DFT results

rhombohedral BTO (R3m) by PBE => energy relative to the Amm2 structure -0.44 meV/atom